First-principles data

We ran r2SCAN meta-GGA on V₅MnRu₆ (Cmmm) and found that its closest V–Ru contact distance is 2.56 angstrom and its closest Mn–Ru contact distance is 2.61 angstrom.

We ran r2SCAN meta-GGA on Sm₂InGe₂ (P4/mbm) and found that its average interband contribution to Im(ε) in the 800–2500 nm range is 26.

When Zr2IrGe2 (C2/m) is calculated with r2SCAN meta-GGA, the electronic density of states at the Fermi level N(EF) is 0.51 per eV per atom.

We ran r2SCAN+U on Sr₃Cu₂O₄F₂ (I4/mmm) and found that its volume per atom is 13.8 Å³/atom.

We ran r2SCAN meta-GGA on HfPt₂Zn (Fm3̄m) and found that its ωp is 6.66 eV, its rms band velocity at the Fermi level is 8.03 ×10⁵ m/s and its ρλ is 9.12 ×10⁻¹⁶ Ω m².

When Rb₄Ce₃PuS₈ (R3̄m) is calculated with r2SCAN+rVV10, the absolute local spin moment on Ce including SOC is 0.98 Bohr magnetons, the absolute local spin moment on Pu including SOC is 4.57 Bohr magnetons and the total spin moment M_spin with spin–orbit coupling (SOC) is 7.82 μB per formula unit.

When BaFe2I8 (C2/m) is calculated with r2SCAN+U+rVV10, the magnetic moment is 0.00 μB per atom.

We ran r2SCAN+rVV10 on C₂₁H₁₃NOS₂ (P1̄) and found that its n(C 2p) per atom summed over filled states is 2.7, its VBM-referenced center of mass of the occupied C 2p partial DOS is -5.58 eV, its n(H 1s) per atom summed over filled states is 0.7, its VBM-referenced center of mass of the occupied H 1s partial DOS is -6.44 eV, its n(O 2p) per atom summed over filled states is 3.8 and its VBM-referenced center of mass of the occupied O 2p partial DOS is -6.26 eV.

We ran r2SCAN+rVV10 on SrCaNi₃ (P3m1) and found that its magnetic moment is 0.12 μB per atom.

When K₂Tl₁₂O₇ (P3̄) is calculated with r2SCAN+rVV10, the E_f is -0.81 eV/atom.

We ran r2SCAN+rVV10 on Y₅GaBi₂ (Pbam) and found that its magnetic moment is 0.38 μB per atom.

We ran r2SCAN meta-GGA on LiZrPd (P4/nmm) and found that its quadrupole asymmetry parameter for palladium is 0.00, its magnitude of the Pd quadrupole coupling constant is 103 MHz and its highest-frequency Pd NQR line is 30.9 MHz.

When K₆(SeO₅)(SeO₄) (P4₁2₁2) is calculated with HSE06 hybrid DFT, the calculated bandgap is 3.75 eV.

When YZr₂Zn₆ (P6/mmm) is calculated with r2SCAN meta-GGA, the ρλ product along the least favorable axis is 19.5 ×10⁻¹⁶ Ω m².

When Rb₅AsS₄Cl₂ (Amm2) is calculated with r2SCAN+rVV10, the volume per atom is 34.0 Å³/atom.

We ran r2SCAN+rVV10 on C₂₄H₄₆Cl₂P₂Pd (P1̄) and found that its ratio of bulk to shear moduli (K/G) is 2.02, its longitudinal sound velocity is 3.71 km/s, its S-wave velocity VS is 2.02 km/s, its mean sound velocity vm is 2.26 km/s, its Debye temp. is 332 K and its minimum phonon thermal conductivity is 1.1 W m-1 K-1.

We ran r2SCAN with spin–orbit coupling on GeS (P21/m) and found that its spin-orbit-induced spin splitting in the valence band is 0.00 meV, its valence-band spin-splitting constant is 0.00 eV Å, its conduction-band spin splitting is 0.00 meV and its SOC-induced spin-splitting parameter α (conduction band) is 0.00 eV Å.

When CsTl₂Br₈ (C2/m) is calculated with r2SCAN+rVV10, the calculated bandgap is 0.00 eV.

We ran r2SCAN+rVV10 on CdGeBi2 (I-42d) and found that its lightness in the CIE L*a*b* color space is 72, its a* value is -6, its CIE 1976 b* coordinate is 1 and its C* (CIELAB color) is 6.

When Sc₅ZrN₄ (C2/m) is calculated with r2SCAN meta-GGA, the n(Sc 3d) per atom summed over filled states is 1.6, the normalized first moment of the occupied Sc 3d projected density of states about EF is -2.58 eV, the n(Zr 4d) per atom summed over filled states is 2.4, the normalized first moment of the occupied Zr 4d projected density of states about EF is -3.75 eV, the n(N 2p) per atom summed over filled states is 4.2 and the normalized first moment of the occupied N 2p projected density of states about EF is -4.45 eV.

We ran r2SCAN meta-GGA on YbPdCu₄ (F4̄3m) (remark: metallic, and in good metals electrons carry most of the heat) and found that its ratio of bulk to shear moduli (K/G) is 2.38, its longitudinal sound velocity is 4.34 km/s, its S-wave velocity VS is 2.25 km/s, its mean sound velocity vm is 2.52 km/s, its Debye temp. is 310 K and its minimum phonon thermal conductivity is 0.84 W m-1 K-1.

We ran r2SCAN meta-GGA on Ti₅B₂Bi (I4/mcm) and found that its n(Ti 3d) per atom summed over filled states is 2.9, its normalized first moment of the occupied Ti 3d projected density of states about EF is -1.50 eV, its n(B 2p) per atom summed over filled states is 2.7, its normalized first moment of the occupied B 2p projected density of states about EF is -2.83 eV, its n(Bi 6s) per atom summed over filled states is 1.6 and its normalized first moment of the occupied Bi 6s projected density of states about EF is -12.05 eV.

When PuIn (P4/mmm) is calculated with r2SCAN meta-GGA, the ωp is 2.25 eV, the rms band velocity at the Fermi level is 2.01 ×10⁵ m/s, the ρλ is 23.9 ×10⁻¹⁶ Ω m², the lowest free-carrier plasma energy is 1.63 eV, the Drude plasma energy (maximum over directions) is 2.51 eV and the best-axis ρλ is 19.4 ×10⁻¹⁶ Ω m².

When BaCe₂CuSe₅ (I4/mcm) is calculated with r2SCAN+rVV10, the valence-band separation Ev1 − Ev2 within the VBM spin channel is 0.00 eV.

We ran r2SCAN meta-GGA on Hf₂Al₃ (P4/m) and found that its absorption cross section per particle volume (C_abs/V) for a small sphere immersed in water, 400 to 700 nm is 13 μm²/μm³ and its absorption cross section per particle volume (C_abs/V) for a small sphere immersed in water, 700 to 1350 nm is 5.1 μm²/μm³.

We ran r2SCAN+rVV10 shifted to the HSE06 gap on C₃₂H₃₆AsClNO₄Rh (P1) and found that its zero-frequency electronic refractive index is 1.76, its high-frequency dielectric constant ε∞ is 3.10, its 589 nm refractive index is 1.80, its birefringence in the long-wavelength limit is 0.100, its birefringence (λ = 589 nm) is 0.110 and its V-number is 27.

We ran r2SCAN+U+rVV10 on MnCrI₄ (C2/m) and found that its hole effective mass parallel to the layers is 0.72 m₀, its mdh* is 1.2 m₀, its Nv at 300 K is 3.2e+19 cm^-3, its valence-band separation Ev1 − Ev2 within the VBM spin channel is 1.43 eV and its energy separation between the spin-up and spin-down valence-band maxima is 1.09 eV.

When KNa₂POS₃ (Cm) is calculated with r2SCAN meta-GGA, the m* of holes at 5° from the normal to (100) is 0.81 m₀, the hole mass along the b-axis is 1.4 m₀ and the hole effective mass at 5° from the c axis is 7.0 m₀.

We ran r2SCAN+rVV10 shifted to the HSE06 gap on C₆H₄O₂NCl (P1̄) and found that its n(589 nm) at 30° from the a axis is 1.51, its refractive index at 589 nm in a direction 53° from the b axis is 1.89 and its principal refractive index at 589 nm (axis inclined 39° to c) is 2.12.

When Zr₃Nb₃Ru₁₀B₄ (Amm2) is calculated with r2SCAN meta-GGA, the n(B 2p) per atom summed over filled states is 2.4 and the normalized first moment of the occupied B 2p projected density of states about EF is -4.23 eV.

When Ga₈Al₃ (C2/m) is calculated with r2SCAN meta-GGA, the single-crystal elastic constant C11 is 74.0 GPa, the single-crystal elastic constant C12 is 68.9 GPa, the single-crystal elastic constant C13 is 58.0 GPa, the single-crystal elastic constant C22 is 63.7 GPa, the single-crystal elastic constant C23 is 61.3 GPa and the single-crystal elastic constant C33 is 77.8 GPa.

When Ba₁₂Ag₆In (Im3̄) is calculated with r2SCAN meta-GGA, the avg. Bader vol. (Ba) is 39.0 Å^3, the avg. Bader vol. (Ag) is 41.5 Å^3 and the avg. Bader vol. (In) is 71.3 Å^3.